Calculated properties

Compound	Symmetry	Functional	Remark	Mixing enthalpy with respect to P$\bar{6}$m2 YFeNi$_{4}$ and P$\bar{6}$m2 YFePt$_{4}$ [meV/atom]
YFeNiPt3	P-6m2	r2SCAN meta-GGA	doubtful: it includes the strain energy of another functional's geometry	-85.63